DFT results

* carbon on the oxygen site with added hydrogen near the interface of a-HfO2 on a-In2O3, 2.3 angstroms inside the In2O3 (amorphous) from interface 1: DFT (r2SCAN) (remark: one site in one model; includes a wider rearrangement of the stack; an unsure charge correction; the passivant doesn't stay bonded at the defect; its depth differs with its charge; not checked against measurements) binding energy (positive if bound) relative to interstitial H 4.9 Å into the amorphous In2O3 (Fermi level at the VBM of amorphous In2O3) -1.03 eV, binding energy (positive if bound) relative to interstitial H 4.9 Å into the amorphous In2O3 (Fermi level at mid-gap of amorphous In2O3) -1.03 eV, binding energy (positive if bound) relative to interstitial H 4.9 Å into the amorphous In2O3 (Fermi level at the CBM of amorphous In2O3) -1.03 eV